r2SCAN+rVV10 run on In(TeO3)Cl in P21/c, #14, neutral Cl-site vacancy (V_Cl), Cl-rich finished: formation energy = 3.87 eV
DFT (r2SCAN) run on sulvanite-type copper niobium selenide (100), outermost layer half a plane of Cu, subsurface 2 Se finished: outer atoms move out from slab middle (Cu) = -0.32 Å
r2SCAN with HSE06 band edges run on BaHfF6 in Cmme, interstitial Hf, in the growth that favours it most (remark: further charges may be stable) finished: formation energy with Fermi level in mid gap = -2.70 eV
r2SCAN+U run on (Ni0.25Mg0.75)2GeO4 in Fd-3m, #227, random mixed crystal finished: mixing energy = -5.3 meV/atom, interaction parameter = -0.100 eV per shared site, net spin moment = 0.00 μB/atom, density = 4.80 g/cm³, volume above Vegard's law = -0.1 %
DFT (r2SCAN) run on La0.75Sc0.25VO4 in I41/amd, #141, random mixed crystal finished: mean nearest neighbour distances (La–O) = 2.50 Å, mean nearest neighbour distances (Sc–O) = 2.31 Å
hybrid DFT (HSE06) run on rutile germanium dioxide in P42/mnm, #136, N–H defect pair (N_O–H_i) (remark: N_O–H_i(+6) can rearrange into a lower defect; N_O–H_i(+6) may not be converged; N_O–H_i(+4) may not be converged; the host may rearrange around N_O–H_i(+6)) finished: transition level above valence band (+6/+4) = 0.10 eV, transition level below conduction band (+6/+4) = 3.64 eV
DD-RSH-CAM run on h-BN in P63/mmc, Fe on B's site finished: emission width at 300 K (hole capture at charge -1) = 0.61 eV
r2SCAN with HSE06 band edges run on fresnoite (Ba2TiSi2O8), Al substituting for Si (Al_Si) finished: transition level above valence band (+1/0) = 1.07 eV, transition level below conduction band (+1/0) = 4.78 eV, transition level above valence band (0/-1) = 1.24 eV, transition level below conduction band (0/-1) = 4.61 eV